Computed values

Formula; Space group; Case; Method; Result
CrPt₅; P4/mmm; -; MACE-MPA-0 (machine-learned potential); E_f -0.13 eV atom⁻¹
CoPt₂NiSi₂; R3m; +1.5% biaxial strain in the (0001) plane, other dimensions held; r²SCAN; "mean NN distance 2.302 Å; distance from nickel to the closest atom in its first coordination shell 2.257 Å; longest Ni–neighbour distance in the first coordination sphere 2.339 Å"
SiO₂; P2₁/c; +0.75% biaxial strain in the (100) plane; r²SCAN; "longest O–neighbour distance in the first coordination sphere 1.614 Å; strain along the (100) plane normal -1.216 %"
In3Ga3AlSb7; R3m; -; SevenNet-l3i5 (machine-learned potential); "Hill-averaged shear modulus GH 14.91 GPa; VRH Young's modulus 38.78 GPa; second-order elastic constant C11 56.04 GPa; second-order elastic constant C12 23.48 GPa; second-order elastic constant C13 19.38 GPa; second-order elastic constant C33 55.23 GPa"